Computed values

zinc-blende BN, vacancy-H pair (V_B–H_i), charge 0, spin 1, about C3v symmetry, nucleus: B with 4 N at 1.51 to 1.58 Å, 1.51 Å from the atom with the most spin, mean of 3 alike by HSE06 (remark: in a test radical the isotropic part was over 25% off the all-electron value) -> A(¹¹B) principal value (smallest in magnitude) -6.24 MHz, middle ¹¹B hyperfine tensor eigenvalue (ordered by magnitude) -9.10 MHz, largest-magnitude principal value of the ¹¹B hyperfine tensor -9.84 MHz, core contribution to A_iso(¹¹B) 0.91 MHz